a learned potential, on a structure that the potential relaxed and DFT didn't run on LiSrBeBO₄ (P31c) finished: volume by a learned potential, on a structure that it relaxed and DFT didn't = 10.16 Å³ per atom, formation energy by a learned potential, on a structure that it relaxed and DFT didn't = -2.898 eV per atom, energy above rivals by a learned potential, on a structure that it relaxed and DFT didn't = 117 meV per atom
r²SCAN run on Nb₈Mo₂Co₂Pt₃ (Pm) finished: net moment = 0.0 μB per atom
r²SCAN run on Ga₅GeBiAs₃ (712̄) surface (Cm) finished: surface energy = 0.6 J/m²
r²SCAN run on Ti₃Cd₂C₂ (0001) surface (R3̄m) (remark: on (0001), next to Cd) finished: barrier to splitting gaseous H2 in r2SCAN = 1.1 eV, transition-state energy for splitting H2 in r2SCAN = 1.10 eV, energy of H2's fragments side by side in r2SCAN = 0.21 eV